Calculations on the (110) surface of zinc-blende SiGe [F-43m] (9.9 Å film, hydrogen-capped) with HSE06@PBE yield an electron affinity of 3.1 eV. With LDA, we obtain for the (001) surface of MnMoO4 [P2/c] (9.5 Å film) (remark: not the ground state) a magnetic moment of 0.5 μB/atom. Calculations on a neutral Zn vacancy (VZn) (site 1 of 2) in Mg1 O3 Zn2 [Cmc21, no. 36] (24-atom cell) with PBE yield a net spin moment of the cell of 1.999 μB and a largest spin moment on one atom of 0.370 μB. With HSE06, we obtain for the (010) surface of Hg2ZnTe3 [Imm2] (6.9 Å film) a calculated band gap of 1.7 eV.